Simulation summary

Within TASK, a normal Si-Si bond with an extra F atom near the interface of SiO2 on the (001) face of Si0.5Ge0.5 strained to Si (in the Si0.5Ge0.5, 1.6 Å away from interface 1) (remark: one site in one model; shallow levels aren't counted; the passivant doesn't stay bonded at the defect; its depth differs with its charge) is found to have a stable charge with the Fermi level at the VBM of Si0.5Ge0.5 of 1 e and a stable charge with the Fermi level at the CBM of Si0.5Ge0.5 of -1 e.